DFT results

compound  space group  functional  computed direct gap Eg,dir [eV]
B2AlN3  No. 44  GW (G0W0 from PBE)  4.809